Calculated properties

Formula & Symmetry & System & Theory & Remark & Result & expt. \\
\hline
β-SeO₂ & - & vanadium dopant on a Se site (site 2 of 2), 1 of 8 replaced & r2SCAN-L & - & net spin moment of the cell 1 μB; largest spin moment on one atom 0.991 μB & - \\
chalcopyrite ZnSiAs₂ & I4̄2d, No. 122 & - & TASK & - & median energy of the optical transitions 5.029 eV & - \\
Sc2IrCu & Fm-3m & Zr substituting for Sc, 1 in 16 & EV93 & - & density of states within about 0.4 eV of the Fermi level 0.610 states/eV per atom & - \\
Mg₅Sb & Cmmm, No. 65 & - & BEEF-vdW & - & density of states within about 0.2 eV of the Fermi level 0.409 states/eV per atom & - \\
Ti₂TaMo₃ & P4mm, No. 99 & - & EAM (force field) & - & shear modulus (Hill average) 83.46 GPa; Young's modulus (Hill average) 218.2 GPa; elastic constant C11 284.3 GPa; elastic constant C12 145.9 GPa; elastic constant C13 146.5 GPa; elastic constant C33 254.6 GPa & - \\
Ta₃TiC₄ & I4/mmm, No. 139 & (100) face, 11.0 Å thin film & DFT-LDA & - & work function 4.00 eV & - \\
Ti₄FePd₃ & P4/mmm, No. 123 & - & EAM (force field) & - & elastic constant C44 63.50 GPa; Poisson's ratio (Hill average) 0.371; longitudinal speed of sound in a polycrystal 4.815 km/s; transverse speed of sound in a polycrystal 2.178 km/s; elastic Debye temperature 290.0 K & - \\
ScCuSe2 & C2/m & (001) surface, 11.7 Å film & BEEF-vdW & - & ionization energy 4.99 eV & - \\
scheelite-type ScVO₄ & I4₁/a, No. 88 & (001) face, 13.2 Å thin film & DFT-LDA & - & electron affinity 5.66 eV & - \\
Cd3Zn2Se2Te3 & R3m & (11-20) surface, 6.5 Å film & HSE & - & electron affinity 3.58 eV & - \\
TaW₂Mo & F4̄3m, No. 216 & - & PET-OMat-S (machine-learned potential) & - & energy of formation -0.11 eV/atom & - \\
Pd₆Sn₂P & P31m, No. 157 & neutral C in an interstitial position, 27-atom host supercell & GGA-PBEsol & - & density of states within about 0.4 eV of the Fermi level 0.343 states/eV per atom & - \\
FeRhPdZn & F4̄3m, No. 216 & (110) face, 8.4 Å thin film & HSE & - & density of states within about 0.2 eV of the Fermi level 0.193 states/eV per atom; largest spin moment on one atom 3.704 μB & - \\
HfZrTiTe₆ & Cm, No. 8 & - & r2SCAN+D3(BJ) & - & mean spacing of the layers 6.661 Å & - \\
LaCoC₂ & Amm2, No. 38 & Rh dopant on a Co site, 1 of 8 replaced & HSE & - & substitution energy -1.01 eV & - \\
Cs₂CdAsH & P2₁/m, No. 11 & - & N12-SX & - & calculated band gap 2.07 eV & - \\
ordered Sn₀.₅Ge₂.₅C & Cm, No. 8 & Si dopant on a C site (next to 2 Ge and 2 Sn), 1 of 8 replaced & DFT-LDA & doubtful: it includes the strain energy of another functional's geometry & substitution energy -0.83 eV & - \\
Pd3Te4 & C2/m & Br substituting for Te (4-fold site), 1 in 16 & r²SCAN & - & substitution energy -0.10 eV & - \\
BaZn2Si2O7 & Cmcm & - & MGGAC & - & calculated widest gap near the Fermi level 4.318 eV; calculated gap between filled and empty levels 4.318 eV & - \\
FeIr₄Rh₃ & C2/m, No. 12 & (010) face, 4.0 Å thin film & GGA-PBEsol & - & net moment 0.28 μB/atom & - \\
ScZr₂Co & - & (100) slab, film thickness ~9 Å, plane indexed on the ordered lattice, Ni replacing the outermost Co atoms & HSE & doubtful: a missing or small moment may come from starting with too little spin, or none & work function 3.44 eV & - \\
BaRhTeO6 & P312 & - & MACE-MPA-0 (machine-learned potential) & - & bulk modulus 86 GPa & - \\
ordered TiIn₀.₅Al₀.₅ & P4/mmm, No. 123 & Mo dopant on a Ti site, 1 of 16 replaced & r²SCAN & - & substitution energy 0.69 eV & - \\
EuTl₃ & Pm3̄m, No. 221 & - & GGA-PBEsol & - & density of states within about 0.2 eV of the Fermi level 0.860 states/eV per atom; mean Fermi velocity 5.174 10⁵ m/s; spin polarisation near the Fermi level 34.93 %; largest spin moment on one atom 6.558 μB & - \\
Cd₂HgSSe₂ & Cmc2₁, No. 36 & (010) face, 3.7 Å thin film & GGA-PBEsol & - & surface energy 0.24 J/m2 & - \\
Y₂PdAg & P4/mmm, No. 123 & neutral Y monovacancy, 32-atom supercell, referenced to the pure elements & WC & doubtful: it includes the strain energy of another functional's geometry & defect formation energy 2.14 eV & - \\
Pt₈Pd & I4/mmm, No. 139 & (110) face, 5.9 Å thin film & r²SCAN & - & mean distance to the nearest neighbour 2.725 Å; distance between the film's outermost nuclei 3.800 Å; shortest distance between two atoms 2.717 Å & - \\
Ti₃Pt₅ & P4/mmm, No. 123 & - & optPBE-vdW & doubtful: it includes the strain energy of another functional's geometry & energy of formation -0.91 eV/atom & - \\
L12 FePd₃ & Pm3̄m, No. 221 & - & TM & - & net moment 1.08 μB/atom & saturation moment per atom = 1.06 μB (Cu3Au type, 300 K) \\
Pb₄CdS₅ & I4/m, No. 87 & - & HSE & - & volume 25.4 Å³/atom & - \\
CuAgCdGeTe₄ & C2, No. 5 & - & r²SCAN & - & volume 30.2 Å³/atom & - \\
ordered Cs₀.₂Rb₀.₈Br & I4/mmm, No. 139 & (110) face, 3.5 Å thin film & r²SCAN & - & surface energy 0.12 J/m2 & - \\